Compound & System & Method & Remark & Result \\
\hline
reaction IrCp(CO)2* → Ir(cyclo[CCHCHCHCH])(CO)2* + H* on Ir(111) precovered with 3.7 NH per nm² & simulation cell of 1.61 nm² in the surface plane & harmonic transition-state theory on optB88-vdW//rev-vdW-DF2 & the same calculation in rev-vdW-DF2 missed its lab check on clean surfaces' barriers; an adsorbate's ring lies on the surface, and has nearly left its metal; the layer has a lower arrangement that the search missed; the layer rearranges into a higher form than its reference, and a lower one may exist; the search may have missed a lower arrangement of the layer; may be too fast, as any rise to the separated fragments isn't counted & log10 of the forward rate constant in s⁻¹ (200 °C) 3.9; log10 of the forward rate constant in s⁻¹ (300 °C) 5.6; log10 of the forward rate constant in s⁻¹ (400 °C) 6.7 \\
reaction of adsorbed Al(CH$_{3}$)$_{3}$Cl with adsorbed Rh(CO)$_{2}$ to form adsorbed Al(CH$_{3}$)$_{2}$Cl and Rh(CH$_{3}$)(CO)$_{2}$ on Rh(100) & - & harmonic transition-state theory on optB88-vdW//rev-vdW-DF2 & the same calculation in rev-vdW-DF2 missed its lab check on barriers; the path may rise further; a lower minimum lies just before the saddle; only an estimate, as no saddle converged; further bonds break past the saddle & log10 of the forward rate constant in s⁻¹ (200 °C, per site at unit coverages) 7.5; log10 of the forward rate constant in s⁻¹ (300 °C, per site at unit coverages) 8.3; log10 of the forward rate constant in s⁻¹ (400 °C, per site at unit coverages) 8.8 \\